Calculated properties

[HSE06 on r2SCAN+rVV10 geometries] antipolar orthorhombic (Pbca) HfO2 doped with 12.5 cat.% Sc, charge-compensated by oxygen vacancies on 3.12% of the O sites, epitaxially strained to the (111) plane of the polar phase at +2% biaxial strain, in its own lowest-energy orientation, single Hf28Sc4O62 SQS (remark: not checked against measurements): relative energy with respect to the ferroelectric Pca2_1 film = -2.5 meV per formula unit